Calculated properties

YMnAsO6 in P312 | DFT-HSE06 | calculated band gap: 4.38 eV
orthorhombic PbLuCuSe3 in Pnma | DFT-HSE06 | formation energy: -1.13 eV per atom